First-principles data

DFT-LDA run on CaPb4Se5 (I4/m, tetragonal) (remark: doubtful: it includes the strain energy of another functional's geometry) finished: ΔEf = -0.8 eV atom⁻¹
SCAN run on WTi2SiC4 (P3m1, trigonal) (remark: doubtful: it includes the strain energy of another functional's geometry) finished: ΔEf = 0.0 eV atom⁻¹
PET-OMat-S (machine-learned potential) run on YPd2Sn2 (I4/mmm, tetragonal) finished: ΔEf = -0.7 eV atom⁻¹
DFT (PBEsol) run on CsClF6 (R-3m, rhombohedral) finished: ΔEf = -1.3 eV atom⁻¹
r2SCAN-L run on Sc2Ti2BiSb (I4mm) finished: ΔEf = -0.6 eV atom⁻¹
DFT (PBEsol) run on La3NiGa5 (P-62m, hexagonal) finished: ΔEf = -0.6 eV atom⁻¹
SG4 run on Pd15AgSn4 (P4/mmm, tetragonal) finished: ΔEf = -0.5 eV atom⁻¹
DFT (PBEsol) run on Be3CdCu3S7 (R3m) finished: ΔEf = -0.6 eV atom⁻¹